Within optB88-vdW//rev-vdW-DF2, the elementary step RhCl(CO)₂* + H* → Rh(CO)₂* + HCl* on Rh(100) (remark: the same calculation in rev-vdW-DF2 missed its lab check; close to its periodic image, so may depend on the cell's size; the path's real top is probably higher; only an estimate, as no saddle converged; a reactant or product has no intact minimum) is found to have an E_act vs. separately adsorbed reactants of 1.48 eV.
the reaction Ru(hfac)2(CO)2* + H* → Ru(hfac)(CO)2* + Hhfac* on Ru(0001) precovered with 5.0 H per nm² (1.59 nm² cell, Hhfac: hexafluoroacetylacetone (enol), hfac: hexafluoroacetylacetonate) was studied in optB88-vdW//rev-vdW-DF2 (remark: the same calculation in rev-vdW-DF2 missed its lab check on clean surfaces' barriers; the layer rearranges into a higher form than its reference, and a lower one may exist; the search may have missed a lower arrangement of the layer; DFT didn't follow the whole path), where its E_act vs. separately adsorbed reactants equals 1.20 eV.
the elementary step Mo(CH₃)Cl₃* + H* → MoCl₃* + CH₄* on Mo(111) was studied in r2SCAN+rVV10//rev-vdW-DF2 (remark: the same calculation in rev-vdW-DF2 missed its lab check; only an estimate, as no saddle converged; further bonds break past the saddle), where its E_act vs. separately adsorbed reactants equals 0.90 eV.
Within rev-vdW-DF2, the elementary step CH₂* + O* → CH* + OH* on Ir(100) (remark: this method missed its lab check; a lower minimum lies just before the saddle) is found to have an E_act vs. separately adsorbed reactants of 0.53 eV.